{"compound": "Zn3AgY4", "space_group": "No. 166", "method": "r2SCAN", "electron occupation of the 4d subshell per yttrium atom": 2.4, "E_F-referenced center of mass of the occupied Y 4d partial DOS [eV]": -1.78, "electron occupation of the 4d subshell per silver atom": 9.7, "E_F-referenced center of mass of the occupied Ag 4d partial DOS [eV]": -5.29, "electron occupation of the 3d subshell per zinc atom": 9.9, "E_F-referenced center of mass of the occupied Zn 3d partial DOS [eV]": -7.21}